DFT results

With DFT (r2SCAN), we obtain for monoclinic Rh7Pt5 (40-1) (space group C2/m) a surface energy of 2.02 J/m².
With DFT (r2SCAN), we obtain for hexagonal NdPt3Al2 (10-10) (space group P6/mmm) a surface energy of 1.74 J/m².
With DFT (r2SCAN), we obtain for hexagonal Th2RuAl3 (11-20) (space group P63/mmc) a surface energy of 1.47 J/m².
With DFT (r2SCAN), we obtain for orthorhombic Ba3Pt4As4 (015) (space group Immm) a surface energy of 0.49 J/m².
Calculations on hexagonal V4SiC3 (10-12) (space group P63/mmc) with DFT (r2SCAN) yield a surface energy of 1.95 J/m².
With DFT (r2SCAN), we obtain for tetragonal Mg4Ag5In (110) (space group P4/mmm) a surface energy of 0.83 J/m².
Calculations on the (11-20) surface of HoGaGe (space group P63/mmc) with DFT (r2SCAN) (remark: perhaps lowered by a distortion) yield a surface energy of 0.72 J/m².
Calculations on tetragonal Li2PbGeS4 (110) (space group I-42m) with DFT (r2SCAN) yield a surface energy of 0.46 J/m².
With DFT (r2SCAN), we obtain for the (110) surface of Cs3YTe3 (space group C2/m) a surface energy of 0.17 J/m².
Calculations on the (0001) surface of Rh2O3 (space group R-3c) with DFT (r2SCAN) yield a surface energy of 1.60 J/m².
Calculations on monoclinic Hf2Se3S3 (001) (space group Pm) with r²SCAN+D4 yield a surface energy of 0.12 J/m².
With DFT (r2SCAN), we obtain for the (21-1) surface of FeGaO4 (space group P21/c) a surface energy of 1.23 J/m².
Calculations on the (100) surface of YPdZn (space group Pnma) with r²SCAN+rVV10 yield a surface energy of 1.59 J/m².
Calculations on the (100) surface of ZrP (space group Fm-3m) with r²SCAN+rVV10 yield a surface energy of 1.00 J/m².
With r²SCAN+U, we obtain for rhombohedral NiSn(BO3)2 (11-26) (space group R-3) a surface energy of 1.29 J/m².
With DFT (r2SCAN), we obtain for the (001) surface of AgGa16Sn7O32 (space group Cm) a surface energy of 0.77 J/m².
Calculations on tetragonal MgZn4S5 (120) (space group I-4) with DFT (r2SCAN) yield a surface energy of 0.57 J/m².
Calculations on the (10-2) surface of Mg3Au6In (space group P21/m) with DFT (r2SCAN) yield a surface energy of 0.75 J/m².
Calculations on orthorhombic Sr2NbO4 (100) (space group Cmce) with DFT (r2SCAN) yield a surface energy of 0.97 J/m².
With r²SCAN+rVV10, we obtain for rhombohedral Cd4ZnTe5 (11-20) (space group R3m) a surface energy of 0.36 J/m².
With DFT (r2SCAN), we obtain for monoclinic MgHf3N4 (31-1) (space group C2/m) a surface energy of 1.57 J/m².
With DFT (r2SCAN), we obtain for the (100) surface of ScFe2 (space group Fd-3m) a surface energy of 2.01 J/m².
With DFT (r2SCAN), we obtain for the (10-1) surface of FeGa8Si7O28 (space group P1) (remark: may be polar) a surface energy of 0.99 J/m².
Calculations on cubic HfZrRe2 (110) (space group Fm-3m) with DFT (r2SCAN) yield a surface energy of 2.66 J/m².